Computed values

compound	case	functional	remark	result
hydroxylated (001) face of anatase-phase TiO₂ bearing 4.7 terminal OH groups per square nanometer	surface Ti atom (bonded to 5 O, and to N of the adsorbate; 1.6 Å below the adsorbate-free surface's top heavy atom) beside intact adsorbed NH3, at a coverage of 0.78/nm²	r2SCAN on r2SCAN+rVV10 geometries	the real surface's full reconstruction is left out; at best metastable, as a reacted form is lower	Bader charge of Ti (ground state) 2.31 e; Bader charge of Ti (with the core hole, counting its charge) 2.11 e
non-crystalline In-Zn oxide of metal composition In:Zn = 1:3	O atom (bonded to 2 In and 2 Zn; to 1 In and 2 Zn without the defect; 3.82 Å from the defect) at an O vacancy holding one H (charge -1; as H on metal; the missing O was bonded to 3 In and 1 Zn; nearest metals Zn at 1.8 Å, In at 1.9 Å, Zn at 2.0 Å, In at 2.8 Å and In at 3.7 Å)	HSE06 on r2SCAN geometries	such values missed their lab check; a learned potential made the glass; it may ionize in a larger cell; metals trap two of the electrons, and in HSE06 such forms are almost never as stable as charge +1; includes a lasting rearrangement of the glass	quadrupole coupling C_Q of ¹⁷O 1.80 MHz